{"compound": "YAgZnGa2", "space_group": "I-4m2", "method": "DFT (r2SCAN)", "Ga 4s orbital occupancy per atom": 1.2, "normalized first moment of the occupied Ga 4s projected density of states about E_F [eV]": -6.94, "Ga 4p orbital occupancy per atom": 2.8, "normalized first moment of the occupied Ga 4p projected density of states about E_F [eV]": -2.81}
{"compound": "Cs3Ce3MnS8", "space_group": "R-3m", "method": "r2SCAN+rVV10", "closest Mn–S contact distance [Å]": 2.69, "closest Ce–S contact distance [Å]": 2.76, "closest Cs–S contact distance [Å]": 3.45}
{"compound": "SrRh2Zn", "space_group": "R-3m", "method": "DFT (r2SCAN)", "real dielectric function ε_1(633 nm)": 1.6, "absorptive part ε_2 of the complex permittivity for 633 nm light": 11}
{"compound": "CoCuGe", "space_group": "P4/nmm", "method": "DFT (r2SCAN)", "absorption cross section per particle volume (C_abs/V) for a small sphere immersed in water, 400 to 700 nm [μm²/μm³]": 16, "absorption cross section per particle volume (C_abs/V) for a small sphere immersed in water, 700 to 1350 nm [μm²/μm³]": 3.8}